Calculated properties

BCr4O8 (Pnma)
functional: r2SCAN+U
heat of formation: -2.4 eV per atom

O7Tl2W2 (P2_1/c)
functional: HSE
calculated bandgap: 2.9 eV